Simulation summary

| Crystal | Symmetry | System | Functional | Lattice thermal conductivity (a) [W/(m K)] | Lattice thermal conductivity (b) [W/(m K)] | Lattice thermal conductivity (c) [W/(m K)] |
|---|---|---|---|---|---|---|
| Na2PtO3 | Fddd | at 300 K | r²SCAN | 11 | 12 | 11 |